First-principles data

an isolated pair of neutral Mg and Tc atoms, lowest electronic state found, relative to the separate atoms by scalar-relativistic LDA (remark: not checked against measurements) -> V(r = 1.8 Å) 2.090 eV, V(r = 2 Å) 0.126 eV, V(r = 2.2 Å) -0.644 eV, V(r = 2.4 Å) -0.864 eV
an isolated pair of neutral Co and In atoms, lowest electronic state found, relative to the separate atoms by scalar-relativistic ωB97M-V (remark: not checked against measurements) -> V(r = 0.3 Å) 8351.8 eV, V(r = 0.35 Å) 5626.8 eV, V(r = 0.4 Å) 3918.0 eV, V(r = 0.45 Å) 2827.2 eV, V(r = 0.5 Å) 2053.6 eV, V(r = 0.6 Å) 1081.9 eV
isolated N⁰–Cs⁰ atom pair, lowest-lying state found, measured from the free-atom dissociation limit by scalar-relativistic r²SCAN (remark: not checked against measurements) -> V(r = 1.8 Å) 0.649 eV, V(r = 2 Å) -0.289 eV, V(r = 2.2 Å) -1.035 eV
an isolated pair of neutral Cs and Lu atoms, lowest electronic state found, relative to the separate atoms by scalar-relativistic r²SCAN (remark: not checked against measurements) -> V(r = 2.6 Å) 0.778 eV, V(r = 2.8 Å) 0.151 eV, V(r = 3 Å) -0.185 eV, V(r = 3.25 Å) -0.369 eV